First-principles data

Q: What does DFT (PBEsol) give for HfSiC2 (P3m1, #156)?
A: The incompressibility is 173 GPa.

Q: What does r2SCAN+rVV10 give for a neutral Th-on-Co antisite in ThCoSi3 (I4mm) (25-atom cell, from the pure elements)?
A: The defect formation enthalpy ΔHf is 7.45 eV.

Task: estimate the DFT (PBEsol) result for Mg7CdS4Te2Se2 (Pm).
Answer: mass per unit volume 3.278 g/cm3, mean nearest-neighbor separation 2.510 Å, a-axis lattice constant 6.801 Å, cell parameter along the b axis 4.214 Å, c-axis length 14.57 Å and lattice angle β of the conventional cell 90.02 degrees

Task: estimate the rev-vdW-DF2 result for a (10-10) slab of 4H-silicon carbide (10.7 Å film, hydrogen-capped).
Answer: conduction band minimum below the vacuum level 2.61 eV

Task: estimate the SevenNet-l3i5 (machine-learned potential) result for a (111) slab of L12 lanthanum tristannide (10.9 Å film).
Answer: γ_surf 0.32 J/m2

Task: estimate the DFT (PBEsol) result for a (111) slab of ordered Ca0.75Sr0.25 (Pm-3m, #221) (6.4 Å film).
Answer: work function 2.81 eV

Q: What does GW (G0W0@PBE) give for scandium bismuth aluminum oxide (ScBiAl2O6) (R3, #146)?
A: The calculated bandgap is 4.36 eV.

Task: estimate the TPSS result for ordered Ta0.25Nb0.75N (Pmm2, #25).
Answer: electronic density of states near the Fermi level (within about 0.4 eV) 0.196 states/eV per atom

Q: What does DFT (r2SCAN) give for chalcopyrite copper gallium sulfide?
A: The a-axis lattice constant is 5.320 Å, the c-axis length is 10.51 Å, the mass per unit volume is 4.408 g/cm3, the mean nearest-neighbor separation is 2.294 Å and the min. internuclear distance is 2.294 Å.
Measurements on CuGaS2 (I-42d) find a = 5.34 Å (chalcopyrite, X-ray diffraction) and a density of 4.35 g/cm³ (gallite, calculated from X-ray cell).

Q: What does DFT (PBEsol) give for a (10-10) slab of NbSiC2 (P6_3mc, #186) (5.5 Å film)?
A: The IP is 5.13 eV.

Q: What does MACE-MPA-0 (machine-learned potential) give for MoGeSi (Pmn2_1, #31)?
A: The incompressibility is 190 GPa.

Q: What does GFN1-xTB (tight binding) give for neutral N in an interstitial position (N_{i}) in 2H-niobium disulfide (24-atom cell) (remark: doubtful: it relaxed to a cell whose proportions differ from the given one's by over 8%)?
A: The electronic density of states near the Fermi level (within about 0.4 eV) is 0.723 states/eV per atom.

Q: What does DFT (r2SCAN) give for the (101) surface of Y2BiO2 (I4/mmm) (3.7 Å film)?
A: The electronic density of states near the Fermi level (within about 0.2 eV) is 0.340 states/eV per atom.

Task: estimate the DFT (PBEsol) result for the (11-20) surface of Cd2SeTe (P3m1) (4.4 Å film).
Answer: IP 5.72 eV

Q: What does DFT (PBEsol) give for a (100) slab of Ti3CN2 (C2/m, #12) (9.0 Å film)?
A: The work function is 3.73 eV.

Task: estimate the DFT (r2SCAN) result for neutral interstitial Si (Si_{i}) in ordered Ge0.625Si0.375 (Pmm2, #25) (32-atom cell).
Answer: max. displacement of host atoms 0.072 Å

Task: estimate the DFT-LDA result for vanadium molybdenum oxide (V2MoO8) (P2, #3).
Answer: electron effective mass m* 0.72 m0

Q: What does optB88-vdW give for a sheet of HfZrSn2S8 (Pm) (1 layer) (remark: doubtful: it includes the strain energy of another functional's geometry)?
A: The ΔHf is -1.01 eV atom⁻¹.

Task: estimate the DFT (r2SCAN) result for ThB6 (thorium hexaboride) (Pm-3m, #221) (remark: doubtful: the k-mesh, or the interpolation on it, may be too coarse).
Answer: electronic density of states near the Fermi level (within about 0.4 eV) 0.243 states/eV per atom

Q: What does optB88-vdW give for a neutral Se-on-Pd antisite in orthorhombic PdSe2 (Pbca) (24-atom cell)?
A: The electronic density of states near the Fermi level (within about 0.4 eV) is 0.554 states/eV per atom.

Task: estimate the DFT (PBEsol) result for a neutral O-site vacancy (V_{O}) (next to 1 Al and 3 Sc) in scandium zinc aluminum oxide (ScZnAlO4) (R3m, #160) (under -3% of biaxial strain in the (0001) plane (on the ordered crystal's own axes), 28-atom cell, from the pure elements).
Answer: defect formation enthalpy ΔHf 6.74 eV

Task: estimate the optB88-vdW result for a (100) slab of indium aluminum arsenide (In2AlAs3) (I-4m2, #119) (8.4 Å film).
Answer: IP 5.08 eV

Task: estimate the DFT-LDA result for a (10-10) slab of intermetallic CaGa2 (P6_3/mmc, #194) (15.7 Å film).
Answer: work function 4.64 eV

Q: What does DFT (r2SCAN) give for a (110) slab of platinum nickel germanide (PtNiGe2) (Pmc2_1, #26) (12.4 Å film)?
A: The work function is 4.81 eV.